Formula; System; Theory; Remark; Isotropic ¹⁷O hyperfine constant a_iso [MHz]; Principal ¹⁷O HFCC (smallest in magnitude) [MHz]; Principal ¹⁷O hyperfine coupling constant of intermediate magnitude [MHz]; Largest-magnitude ¹⁷O A-tensor principal component [MHz]
Ga-Zn-O in the amorphous phase (Ga:Zn at. ratio 1:1); "O atom (neighbours Ga at 1.83 Å (which has 3 O), Zn at 1.94 Å (4 O), Ga at 1.99 Å (5 O); 5.79 Å from the defect) at an O vacancy holding one H (charge 0; as H on metal; the missing O was bonded to 2 Ga and 1 Zn; nearest metals Zn at 1.9 Å, Ga at 1.9 Å, Ga at 2.3 Å, Zn at 3.3 Å and Ga at 3.3 Å)"; HSE06 on r²SCAN geometries; "not checked against measurements; a learned potential made the glass; this form is never the stable one in HSE06"; -29.6; -12.1; -12.4; -64.3
amorphous InGaZnO4 (cooled at 270 K/ps); "O atom (neighbours Ga at 1.84 Å (which has 4 O), Zn at 1.96 Å (4 O), In at 2.15 Å (4 O); 2.68 Å from the defect) at an O vacancy (charge +1; the missing O was bonded to 2 In and 1 Ga; nearest metals In at 1.1 Å, In at 2.4 Å, Ga at 2.9 Å, Ga at 3.3 Å and Zn at 3.7 Å)"; DFT (r2SCAN); "not checked against measurements; a learned potential made the glass; the structure isn't a minimum in HSE06; this form is never the stable one in HSE06"; -78.0; -66.0; -66.0; -103